Simulation summary

Formula; Symmetry; System; Method; Net spin on the atom (in its Voronoi cell) [electrons]
4H-carborundum; P63mc; Sc_{Si}-P_{Si} associate, 4H polytype, charge +1, spin 1/2, on the quasi-cubic site of Si and the quasi-cubic site of Si, about C1 symmetry, nucleus: C with 3 Si at 1.86 to 1.88 Å and 1 Sc at 2.15 Å, with the most spin; r²SCAN on HSE06 geometries; 0.479